When Ca3Cu2Ga4 (space group C2/m) is calculated with DFT-r2SCAN, the average QTAIM atomic volume of Ca is 13.9 Å^3, the average QTAIM atomic volume of Cu is 21.8 Å^3 and the average QTAIM atomic volume of Ga is 24.6 Å^3. We ran r2SCAN shifted to the HSE06 gap on TiFe3Si2 (space group P-3m1) and found that its calculated E_onset − Eg is 0.05 eV, its direct-transition absorption onset at α = 10 × 10⁴ cm⁻¹ is 1.55 eV, its direct absorption coefficient at 589 nm is 31 per μm and its photovoltaic efficiency limit of a 0.5 μm film from direct optical transitions is 31.2 %. When Ag3 La2 Zn1 (space group Pmm2) is calculated with DFT-r2SCAN, the resistivity–mean free path product along the worst axis is 19.3 ×10⁻¹⁶ Ω m². When Cl5 Hg2 Pa1 (space group I4/mmm) is calculated with DFT-HSE06, the max. abs. magnetic moment per Pa atom (within atomic spheres) is 0.60 Bohr magnetons.